When LaSnBi (Cmcm) is calculated with HSE06 with spin-orbit coupling, the narrowing of HSE06's band gap by spin-orbit coupling is 0.00 eV and the band gap by HSE06 without spin-orbit coupling is 0.00 eV.
We ran HSE06 with spin-orbit coupling on CaPd3P2 (C2/m) and found that its narrowing of HSE06's band gap by spin-orbit coupling is 0.00 eV.
When Ga8BiAs7 (F-43m) is calculated with HSE06 with spin-orbit coupling, the narrowing of HSE06's band gap by spin-orbit coupling is 0.32 eV.
We ran HSE06 with spin-orbit coupling on Cu6TiWS8 (F-43m) and found that its narrowing of HSE06's band gap by spin-orbit coupling is 0.07 eV.